DFT results

Task: estimate the revPBE result for tetragonal barium aluminum hafnium oxide (BaAl₂HfO₆) [I4̄2m].
Answer: average electron effective mass 1.68 m_e

Task: estimate the PW91 result for trigonal Ba₂NF [P3̄m1].
Answer: average electron effective mass 0.69 m_e

Task: estimate the PBE+D3(BJ) result for trigonal SnPtS₂Se₂ [P3̄m1] (remark: doubtful: the gap is so narrow that the bands may be inverted).
Answer: average electron effective mass 0.32 m_e

Task: estimate the PBEsol result for tetragonal calcium titanium oxide (CaTiO₃) [P4mm].
Answer: average electron effective mass 0.64 m_e